Computed values

According to PBEsol, ZnNi3S4 in P-43m has a bulk modulus of 52 GPa.

At the PBEsol level, Zn4S3Se in P-4m2 shows a bulk modulus of 75 GPa.

According to HSE06+D3(BJ), Mo3S2Se4 in Cm, monoclinic has a calculated direct band gap of 1.991 eV.

At the r2SCAN+rVV10 level, Mg5BeNiS8 in Immm, orthorhombic (remark: doubtful) shows a CBM effective mass of 0.50 mₑ.

According to rev-vdW-DF2, niobium pentafluoride in P4/n, tetragonal has a calculated E_g of 4.86 eV.

At the HSE06 level, vanadium dioxide in Cmcm, orthorhombic shows a magnetic moment of 0.33 μ_B/atom.

At the PET-OMAD-S (machine-learned potential) level, Nb3TiSi2Sn2 in P3m1, trigonal shows a lowest zone-center optical phonon frequency (negative if imaginary) of 87.31 cm^-1.

In the lab, unstrained ZnSnSb2 (chalcopyrite, I-42d) shows a band gap of 0.4 eV (298 K). At the r2SCAN-L level, ZnSnSb2 in I-42d (+2.4% uniaxial strain along [110]) (remark: doubtful: the gap is so narrow that the bands may be crossed or inverted) shows a calculated direct band gap of 0.059 eV.

According to PBEsol, Pb2CdSnS4 in R-3m, rhombohedral has a C33 of 93.10 GPa, a C44 of 35.81 GPa, a Poisson's ratio (Voigt–Reuss–Hill average) of 0.317, a polycrystalline longitudinal elastic wave velocity v_l of 3.877 km/s, a polycrystalline shear wave velocity of 2.007 km/s and a Debye temperature (elastic) of 233.2 K.

At the HSE06 level, Ag2CdSnTe4 in I-42m, tetragonal (-1% strain applied along the [001] axis) shows an energy at which optical absorption first reaches 10 per micrometre of 1.473 eV, a reflectance (589 nm) of 27.60 %, a real part of the complex refractive index at 589 nm of 2.835, an extinction coefficient at 589 nm of 0.979, a real part of the complex refractive index at 193 nm of 1.645 and an extinction coefficient at 193 nm of 2.030.

According to HSE06, calcium ferrite-type CaAl2O4 in Pnma (at 8 GPa) has a CBM effective mass of 0.79 mₑ.

At the r2SCAN level, Al4InGaP4As2 in Cm (+4.5% uniaxial strain along [001]) shows a maximum first-shell bond length around aluminum of 2.531 Å and a strain averaged over the two transverse directions of -1.033 %.

At the PET-OMat-S (machine-learned potential) level, BaAgAl3 in I4mm shows a C44 of 38.70 GPa, a Poisson's ratio (Voigt–Reuss–Hill average) of 0.266, a polycrystalline longitudinal elastic wave velocity v_l of 4.362 km/s, a polycrystalline shear wave velocity of 2.462 km/s and a Debye temperature (elastic) of 283.3 K.

At the MACE-MPA-0 (machine-learned potential) level, Pt5Ni3 in I-4m2, tetragonal shows a lowest zone-center optical phonon frequency (negative if imaginary) of 80.17 cm^-1.

According to SevenNet-l3i5 (machine-learned potential), Zr2CrAg in P4/mmm, tetragonal (biaxial ε_∥ = +2%, (001) plane) has an E(ε) − E(0) of 4.457 meV/atom and a mean in-plane normal stress in the tension-positive convention of 1.941 GPa.

At the HSE06 level, strontium nitride hydride in Fd-3m, cubic shows a volume of 19.7 Å³ per atom.

According to r2SCAN, Pb7Se3Te4 in R-3m, rhombohedral (+1.6% strain applied along the [0001] axis) has a CBM effective mass of 0.15 mₑ.

At the TASK level, Ag2Li2TiS4 in I-42m (-2% uniaxial strain along [001]) shows a calculated E_g of 2.49 eV.

According to LDA, YPt2Sn in P63/mmc (+1.5% uniaxial strain along [1-100]) has a DOS within ~0.2 eV of E_F of 0.450 states/eV per atom.

According to r2SCAN+rVV10, MnPdSeS3 in Cm, monoclinic (+0.8% strain applied along the [010] axis) has a maximum first-shell bond length around palladium of 2.497 Å and a strain averaged over the two transverse directions of -0.441 %.

According to PBEsol, Y2NiGe6 in Amm2 has a volume of 18.6 Å³ per atom.

According to LDA, Hf2Ir2Zn in P4/mbm, tetragonal has a calculated E_g of 0.00 eV.

According to TASK, Ti7Pb in I4/mmm, tetragonal has a DOS within ~0.2 eV of E_F of 1.006 states/eV per atom.

According to PET-OMat-S (machine-learned potential), TaNiGa in P-62m (+2% biaxial strain in the (0001) plane) has an E(ε) − E(0) of 3.524 meV/atom and a mean in-plane normal stress in the tension-positive convention of 1.653 GPa.